Calculated properties

| Compound | Space group | Case | Functional | Remark | Result |
|---|---|---|---|---|---|
| Cu₂O(100) with a bridging OH density of 5.6 nm⁻², as a model of the native oxide on Cu | - | reaction [C4H9O3P]H* + HfCl4 → [C4H9O3P]HfCl3* + HCl at a full inhibitor layer of butylphosphonic acid (bound by BuPO3H2 + OH* → PC4H10O3* + H2O; 5.6 per nm²), surface cell area 1.43 nm², p = 10 Pa | transition-state theory on r2SCAN+rVV10 | not checked against measurements; from a constrained structure, not a true saddle; the final products' energy is unknown; with estimated vibrations | log10 of the net rate per site in s⁻¹ at 150 °C, ignoring competing reactions -48.3; log10 of the net rate per site in s⁻¹ at 250 °C, ignoring competing reactions -39.1; log10 of the net rate per site in s⁻¹ at 350 °C, ignoring competing reactions -32.9 |
| amorphous HfO₂ with 6.7 OH/nm² | - | reaction [C2F3O2]* + Hf(NMe2)4 → NMe2* + [C2F3O2]Hf(NMe2)3* (Hf(NMe2)4 = tetrakis(dimethylamido)hafnium) at a full inhibitor layer of CF3COOH (bound by CF3COOH + OH* → C2O2F3* + H2O; 4.2 per nm²), less one molecule per cell,, 1.19 nm² supercell | HSE06-D3(BJ)//r2SCAN+rVV10 | not checked against measurements; in the adsorbed product the ligand only bridges to the surface; one patch of a glass that a learned potential made | ΔE_rxn (separated reactants → adsorbed products) -0.42 eV |
| O-deficient orthorhombic Pca2_1 Hf₀.₅Zr₀.₅O₂ with uncompensated vacancies on 3.12% of the O sites | - | (111) layer biaxially strained by -2%, one Hf₁₆Zr₁₆O₆₂ quasirandom cell, no configurational averaging | LDA | not checked against measurements | mean static relative permittivity at constant strain 21.8; out-of-plane static dielectric constant at fixed strain 22.8; average high-frequency dielectric constant ε∞ 5.85; εaa(0) at fixed strain, a being the long axis 19.5; clamped static relative permittivity along b 23.4; static dielectric tensor component ε33 at fixed strain, with 3 along the polar axis c 22.5 |
| gas-phase ion-pair formation e⁻ + PMe2 → PMe⁺ + CH3⁻ + e⁻ | - | - | B2GP-PLYP-D3(BJ)//ωB97X-D3(BJ) | not checked against measurements | thermochemical threshold Eth(0 K) 11.68 eV |
| Re | P63/mmc | slip by 1/3[1-100] on (0001), under 2% compressive biaxial strain in the plane | r²SCAN | - | slip vector magnitude 1.561 Å |
| amorphous indium gallium zinc oxide with an atomic ratio of In:Ga:Zn = 3:1:1 | - | O atom (bonded to 3 In; 3.22 Å from the defect) at an O vacancy holding one H (charge -1; as H on metal; the missing O was bonded to 2 In and 1 Ga; nearest metals Ga at 1.9 Å, In at 2.2 Å, In at 2.5 Å, In at 3.5 Å and In at 3.7 Å) | r²SCAN | such values missed their lab check; a learned potential made the glass; it may ionize in a larger cell; metals trap two of the electrons, and in HSE06 such forms are almost never as stable as charge +1 | oxygen-17 quadrupolar coupling C_Q 4.19 MHz; η (EFG) 0.37 |
| gaseous RhOCl(CO)2 | - | - | ωB97M-V//ωB97X-D3(BJ) | the singlet is spin-contaminated, so the true gap may be twice this | S–T gap (E_singlet − E_triplet) 29.0 kJ/mol |
| amorphous indium gallium zinc oxide with an atomic ratio of In:Ga:Zn = 4:1:1 | - | Ga atom (with a share of the trapped electrons; neighbours O at 1.94, 1.97, 2.01 and 2.02 Å; nearest metal In at 2.77 Å; 4.69 Å from the defect) at interstitial H (charge -1; as a hydroxyl; nearest metals In at 2.6 Å, In at 2.6 Å, Zn at 2.7 Å, In at 2.8 Å and In at 2.8 Å) | r²SCAN | not checked against measurements; a learned potential made the glass; metals trap two of the electrons, and in HSE06 such forms are almost never as stable as charge +1; without the cell's charged background, about 0.2 eV higher per unit of positive charge; with the core hole its sign may differ | Ga 1s binding energy shift without final-state effects, relative to the Ga average in the defect-free film 0.52 eV; ΔEB(Ga 1s, initial state) with respect to the same site in the defect-free cell 0.33 eV |
| dissociative ionization of gas-phase BHI by electron impact to give BI⁺ + H + 2e⁻ | - | - | PBE0-D3(BJ)//ωB97X-D3(BJ) | not checked against measurements | thermochemical threshold Eth(0 K) 12.12 eV |
| splitting of adsorbed O₂ into 2 adsorbed oxygen atoms on the ruthenium (0001) surface bearing 2.5 acetylacetonate groups per square nanometer | - | 1.59 nm² cell, acac: acetylacetonate | harmonic transition-state theory on r2SCAN+rVV10//rev-vdW-DF2 | the same calculation in rev-vdW-DF2 missed its lab check on clean surfaces' barriers; an adsorbed state may be short-lived; the barrier may be far too high, as the top wasn't joined to the reactant; no saddle, as the path falls straight to the products | log10 of the forward rate constant in s⁻¹ at 200 °C 9.0; log10 of the forward rate constant in s⁻¹ at 300 °C 9.7; log10 of the forward rate constant in s⁻¹ at 400 °C 10.2 |
| dissociation of CH₃NCH₂* into CH₃NCH* and H* on the Si-terminated HfSi(210) surface (lattice parameters b < c < a) | - | - | RPBE//rev-vdW-DF2 | not checked against measurements | ΔrE for separately adsorbed species 0.17 eV |
| the reaction AlCl* → Al* + Cl* on Rh(111) | - | - | optB88-vdW//rev-vdW-DF2 | the same calculation in rev-vdW-DF2 missed its lab check | intrinsic activation energy of the surface step, from the adsorbed reactant 0.97 eV; transition-state energy referenced to the vapor-phase reactant -2.32 eV |
| (100)-oriented Si₀.₅Ge₀.₅ with every surface dimer passivated as Si–OH and Ge–H, on alternate sides of the dimer row | - | etch step (*Ge)(*GeH)(*Si)Si(OH) + HF(g) → (*Ge)(*GeH)(*Si)SiF + H2O(g) (HF replacing OH), target Si bound before the step to O at 1.66 Å, another Si at 2.36 Å and two Ge neighbours at 2.40 and 2.47 Å, 1.66 Å bond severed, in-plane cell area 1.22 nm² | transition-state theory on HSE06-D3(BJ)//r2SCAN+rVV10 | r2SCAN+rVV10 missed its lab check on barriers; one random arrangement of the alloy | log10 of the rate of passage through the TS in s⁻¹ per free site from the gas-phase reactant at 1 Torr and 25 °C -7.5; log10 of the rate of passage through the TS in s⁻¹ per free site from the gas-phase reactant at 1 Torr and 250 °C -3.3; log10 of the rate of passage through the TS in s⁻¹ per free site from the gas-phase reactant at 1 Torr and 600 °C -1.1; log₁₀ of the surface reaction rate constant k (s⁻¹) from the adsorbed state at 25 °C -7.4; log₁₀ of the surface reaction rate constant k (s⁻¹) from the adsorbed state at 250 °C 1.0; log₁₀ of the surface reaction rate constant k (s⁻¹) from the adsorbed state at 600 °C 5.5 |
| antiparallel bilayer of BN in Ab Ba stacking | - | stacking listed bottom to top, anions in uppercase | rev-vdW-DF2 with spin-orbit coupling | not checked against measurements | valence-band maximum (VBM) energy referenced to the upper vacuum level, at a fraction 0.95 of the path from Γ to K -6.016 eV; share of the VBM partial charge density in layer 1 from the bottom 50 %; share of the VBM partial charge density in layer 2 from the bottom 50 %; energy of the conduction band bottom at M with the top-side vacuum level set to zero -1.576 eV; fraction of the CBM probability density in layer 1 from the bottom 50 %; fraction of the CBM probability density in layer 2 from the bottom 50 % |
| intermediate of the gas-phase ligand exchange Rh(C2H4)2(acac) + AlH3 → RhH(C2H4)2 + AlH2(acac) | - | singlet, with both the old and the new bonds; acac: acetylacetonate | PW6B95-D3(BJ)//ωB97X-D3(BJ) | not checked against measurements | relative enthalpy ΔH at 298 K (isolated reactants taken as zero) -154.1 kJ/mol |
| gaseous Ti(MeCp)(NEt2)3 | - | - | PBE0-D3(BJ) | - | permanent dipole moment 0.52 D; energy of the highest occupied molecular orbital -5.44 eV; theoretical HOMO-LUMO energy gap 4.73 eV; zero-point vibrational correction 1393.8 kJ/mol; molar entropy under standard conditions of pressure, 298 K 738 J/(mol K); harmonic frequency of the mode with the highest IR intensity 3047 1/cm |
| Si–O bond cleavage in Si(OH)F₂-OSiH₃ (a cluster model of SiO₂) by HF₂⁻ in aqueous solution | - | 4 additional explicit water molecules, 1 M etchant, associative mechanism | ωB97M-V/SMD//B3LYP-D4 | this method missed its lab check | Eel(reactant complex) − Eel(separated reactants) -31.6 kJ/mol; electronic energy of the first saddle point (Si–F bond making with 2 H transfers) relative to the separated-reactant asymptote -34.9 kJ/mol; electronic energy of intermediate 1 (adduct) referenced to the infinitely separated reactants -71.4 kJ/mol; electronic energy of the second transition state relative to the separated reactants (Si-F forms and H transfer) -41.7 kJ/mol; Eel(INT2, adduct) − Eel(separated reactants) -74.2 kJ/mol; electronic energy of the third transition state (hydrogen transfer) with respect to the separated reactants -74.2 kJ/mol |
| amorphous oxide of In and Ga in the atomic ratio 1:5 | - | O atom (bonded to 1 In and 2 Ga; 2.83 Å from the defect) at interstitial H (charge -1; as H on metal; nearest metals Ga at 1.5 Å, Ga at 2.8 Å, Ga at 3.1 Å, Ga at 3.3 Å and In at 3.4 Å) | r²SCAN | such values missed their lab check; a learned potential made the glass; usually not the lowest form at this charge | oxygen-17 quadrupolar coupling C_Q 4.74 MHz; η (EFG) 0.33 |
| amorphous InGaZnO₄ | - | O atom (bonded to 2 In and 1 Ga; 2.94 Å from the defect) at an O vacancy (charge 0; the missing O was bonded to 1 In and 3 Zn; nearest metals Zn at 1.6 Å, Zn at 1.8 Å, In at 1.9 Å, Zn at 2.5 Å and Ga at 3.3 Å) | LAK on r2SCAN geometries | such values missed their lab check; a learned potential made the glass | oxygen-17 quadrupolar coupling C_Q 4.35 MHz |
| β-Si₃N₄ | - | vacancy-phosphorus pair (V(N)–P(Si)), charge -3, spin 1/2, on the N site with 3 Si at a mean 1.74 Å, about Cs symmetry, nucleus: Si with 4 N at 1.72 to 1.74 Å, 4.52 Å from the atom with the most spin, mean of 2 alike | HSE | its atoms moved far from the named sites | site spin magnetisation (Voronoi-cell integration) 0.005 electrons; s-projected spin magnetization within the atom's PAW sphere 0.002 electrons; PAW-sphere p spin population of the atom 0.003 electrons; d-orbital spin population in the atom's PAW sphere 0.001 electrons |
| NiAl | Pm-3m, No. 221 | niobium on an aluminum site at an antiphase domain boundary lying on (112), R = 1/2[11-1] | r²SCAN | not checked against measurements | ΔE_seg (site adjacent to the fault plane, nearest position, negative = segregation favored) -0.454 eV |
| decomposition of adsorbed C₂H₅ to adsorbed C₂H₄ and adsorbed H on aluminum-terminated θ-CuAl₂(001) with 10.9 preadsorbed nitrogen atoms per square nanometer | - | surface cell area 1.46 nm² | optB88-vdW//rev-vdW-DF2 | the same calculation in rev-vdW-DF2 missed its lab check on clean surfaces' barriers; the surface itself rearranges; may include a further rebuilding of the surface | intrinsic activation energy of the surface step, from the adsorbed reactant 1.42 eV; reverse Ea relative to isolated adsorbed products 0.52 eV; coverage-induced shift of the transition-state energy from its clean-surface value, both relative to the gas phase 0.35 eV |
| O–W pair (neutral atoms, isolated) | - | lowest-lying state found, taken as positive with the positive pole at W | scalar-relativistic r2SCAN | - | dipole moment at R = 0.5 Å 0.02 D; dipole moment at R = 0.6 Å 0.27 D; dipole moment at R = 0.7 Å 0.31 D; dipole moment at R = 0.8 Å -3.99 D; dipole moment at R = 0.9 Å -3.20 D; dipole moment at R = 1 Å -3.69 D |
| Lu-doped wurtzite AlN with Lu on 8.33% of cation sites | - | no applied stress, one SQS realization with cell contents Al₄₄Lu₄N₄₈ | LDA | - | longitudinal sound velocity v33^D 9.21 km s⁻¹ |
| amorphous ZrF₄ | - | reaction Zr* + 4 F* + 3 Al(CH3)3(g) → Zr vacancy + ZrF(CH3)3(g) + 3 AlF(CH3)2(g) at a top Zr atom (originally bonded to 6 F), 1.39 nm² surface cell | HSE06-D3(BJ)//r2SCAN+rVV10 | r2SCAN+rVV10 missed its lab check on which materials etch; one site of one small amorphous model | overall energy of reaction per atom etched 3.68 eV |
| α-cristobalite SiO₂(101) surface with 4.9 single silanol groups per nm² | - | C atom (in C2H5Zn; bonded to 2 H, C and Zn) of the adsorbed product of the step O-SiMe3* + ZnEt2 → O-ZnEt* + SiMe3Et (earlier: SiMe3(NMe2) binds at O-H and loses NMe2 as HNMe2), surface concentration Γ = 0.61 nm⁻² | PBEsol ΔSCF on r2SCAN+rVV10 geometries | not checked against measurements; the product may have lower forms | core-level C 1s binding-energy shift (relative to C bonded to 2 H, C and Zn in gaseous ZnEt2) 0.24 eV |
| amorphous In₂O₃ | - | metal with a share of the trapped electrons at interstitial H (charge -1; with two electrons trapped on metals) | HSE06 ΔSCF on r2SCAN geometries | not checked against measurements; a learned potential made the glass; without the cell's charged background, about 0.2 eV higher per unit of positive charge; most sites may ionize in a larger cell; some sites aren't minima in HSE06; most sites include a lasting rearrangement of the glass; most sites are probably less stable than at charge +1 | mean In 3d core-level binding-energy shift over 29 In sites (relative to the In mean in the defect-free film) -0.38 eV; minimum In 3d core-level shift (CLS) across 29 In sites, referenced to the mean In binding energy in the defect-free film -0.96 eV; In 3d chemical shift with respect to the average In 3d binding energy in the defect-free film, highest of 29 sites where that atom is indium 0.07 eV; mean In 3d binding energy of the 4 sites bound to 3 O minus that of all In atoms in the defect-free film -0.45 eV; mean In 3d binding energy of the 20 sites bound to 4 O minus that of all In atoms in the defect-free film -0.35 eV; mean In 3d binding energy of the 5 sites bound to 5 O minus that of all In atoms in the defect-free film -0.44 eV |
| an extra Co atom in amorphous HfSiO4 | - | charge 0, mean over cells' lowest sites | DD-PBE0 on r2SCAN geometries | not checked against measurements; a learned potential made the glass; the glass settled further in some cells | solution energy with a gas-phase Co atom as reference -1.08 eV |
| Hf-substituted SrHfO₃ perovskite (1 Hf replacing Sr, 1 Sr vacancy, 8-f.u. cell) | - | lowest arrangement found, stress-free, space group Pmm2, pseudocubic axes a ≤ b ≤ c, single domain at 0 K and fixed strain | LDA | not checked against measurements | a-axis relative permittivity between −1 and +1 MV/cm 36.3; change in a-axis polarization from 0 to 1 MV/cm 3.12 μC/cm²; stored energy density at 1 MV/cm along a 1.56 J/cm³ |
| Al(C₂H₅)₂Br adsorbate on Al-terminated γ-TiAl (110) | - | - | optB88-vdW//rev-vdW-DF2 | the same calculation in rev-vdW-DF2 missed its lab check; some starts fell apart, so it may be short-lived | E_ads (negative if bound) -1.52 eV; E_form using solid Al and HBr, CH₄ and H₂ gases as references -0.02 eV |
| bare germanium (001) wafer surface, 2×1 reconstructed | - | reaction SiH4(g) → SiH3* + H* (dissociative adsorption; SiH3 goes to the Ge atom and H to the Ga atom) at the two atoms of one dimer (bare Ge and bare Ga), 2.56 nm² surface cell | transition-state theory on rev-vdW-DF2//r2SCAN+rVV10 | r2SCAN+rVV10 missed its lab check on barriers | log rate (base 10, s⁻¹ per free site) with the gas at 1 Torr as the initial state, at 300 °C -2.0; log rate (base 10, s⁻¹ per free site) with the gas at 1 Torr as the initial state, at 400 °C -1.2; log rate (base 10, s⁻¹ per free site) with the gas at 1 Torr as the initial state, at 500 °C -0.6; log10 k (s⁻¹) for barrier crossing from the adsorbed state, 300 °C 5.1; log10 k (s⁻¹) for barrier crossing from the adsorbed state, 400 °C 6.1; log10 k (s⁻¹) for barrier crossing from the adsorbed state, 500 °C 6.9 |
| a-Ir₈₀B₂₀ | - | melt-quenched, frozen ions | r2SCAN + Kubo-Greenwood on PBEsol geometries | this method missed its lab check on glasses; a learned potential made the glass | resistivity at 0 K 107 μΩ·cm |